* N_3≡Mg configuration, Mg substituting for the dangling-bond Ga, near the interface of Si₃N₄ on the polar Al₀.₂₅Ga₀.₇₅N faces, 0.6 Å into the Al0.25Ga0.75N from interface 1, the metal face, (0001), of Al0.25Ga0.75N against Si3N4: HISS (remark: one site in one model; a hybrid's energy for a metal is a doubtful reference; not checked against measurements) passivation reaction energy (negative if exothermic) exchanging atoms with hcp Mg and α-Ga (Fermi level at mid-gap of Al0.25Ga0.75N) -0.82 eV